Computed values

RPBE on r2SCAN geometries run on SiO₂ α-cristobalite (101) surface with 4.9 Si–H/nm², one impact of a neutral 25 eV Ar atom, incident along the surface normal, on a trajectory passing 0.66 Å from the H atom 0.8 Å above the top and 1.16 Å from the Si atom 0.5 Å below the top, substrate at 0 K (remark: not checked against measurements; an atom too slow to escape was removed all the same; one trajectory, not a mean) finished: lasting energy change (of the relaxed slab and whatever left it, at rest, over the untouched slab and the free projectile) = 4.05 eV
r2SCAN+rVV10 on r2SCAN geometries run on Si(100)-(2×1):Cl (one Cl per dimer atom) after exchange of 6.8 Cl per nm² for F, one impact of a neutral 25 eV Ar atom, straight down the normal, aimed 1.31 Å off the Si atom sitting 2.5 Å below the top and 0.63 Å off the Si atom sitting 3.8 Å below the top, slab at 0 K (remark: not checked against measurements; not converged with the k-mesh; one trajectory, not a mean) finished: lasting energy change (of the relaxed slab holding the Ar and whatever left it, at rest, over the untouched slab and the free projectile) = 7.73 eV
r2SCAN+rVV10 on r2SCAN geometries run on rearranged form of amorphous Al2O3 with F, one impact of a neutral 25 eV Ar atom, incident along the normal, aimed at a point 0.1 Å from the highest Al atom, on a line that passes 0.84 Å from F 1.3 Å above the top and 0.10 Å from Al at the top, slab at 0 K (remark: not checked against measurements; one trajectory, not a mean; a learned potential made the glass) finished: lasting energy change (of the relaxed slab and whatever left it, at rest, over the untouched slab and the free projectile) = 1.40 eV
RPBE on r2SCAN geometries run on clean β-Si₃N₄ (0001) surface after reconstruction, one impact of a neutral 25 eV Br atom, along the surface normal, targeted 0.1 Å off the highest Si atom, path 0.10 Å from Si (0.6 Å below the top) and 1.66 Å from N (at the top), 0 K slab (remark: not checked against measurements; one trajectory, not a mean; too near zero to tell its sign) finished: lasting energy change (of the relaxed slab holding the Br and whatever left it, at rest, over the untouched slab and the free projectile) = -0.05 eV
RPBE on r2SCAN geometries run on bare Cu(111), one impact of a neutral 5 eV Cl atom, incident along the normal, on a line that passes 0.71 Å from Cu at the top and 1.90 Å from Cu at the top, slab at 0 K (remark: not checked against measurements; one trajectory, not a mean) finished: lasting energy change (of the relaxed slab holding the Cl and whatever left it, at rest, over the untouched slab and the free projectile) = -2.83 eV